DFT results

Crystal & Space group & Method & Remark & Enthalpy of mixing ΔH$_{mix}$ from the P4/mmm end members Y$_2$NiGa and Y$_2$NiAl [meV/atom] \\
\hline
Y$_4$Ni$_2$AlGa & P4/mmm & BEEF-vdW & doubtful: it includes the strain energy of another functional's geometry & 4.604 \\